- (0 0 1) Cl3RbSr surface [Pnma, orthorhombic], 7.6 Å thin film: HISS calculated smallest valence-to-conduction band gap at the same k-point 6.423 eV
- CdCl2SSn [Cmcm, orthorhombic]: DSH calculated E_gap 3.68 eV; vs experiment: CdCl2SSn (orthorhombic): band gap = 2.87 eV
- (1 1 0) ordered Hg0.5Zn0.5S0.5Se0.5 surface [P2221, orthorhombic], 4.1 Å thin film: AM05 surface energy σ 0.26 J m⁻²
- Hf2PtS4Se2 [P3m1, trigonal]: LDA E_f -1.22 eV per atom